Computed values

Crystal; Space group; Method; Plasma energy ħω_p [eV]; vF,rms [×10⁵ m/s]; ρ0λ product [×10⁻¹⁶ Ω m²]; Minimum plasma frequency [eV]; Maximum plasma frequency [eV]; Electrical resistivity times electron mean free path (ρ·λ) for transport along the best axis [×10⁻¹⁶ Ω m²]
Ba₆PtAu₂O; P2₁/c; DFT-r2SCAN; 1.75; 2.69; 46.3; 1.53; 2.02; 36.2
Mo₈Fe; I4/mmm; DFT-r2SCAN; 3.86; 4.12; 15.5; 3.58; 4.37; 12.6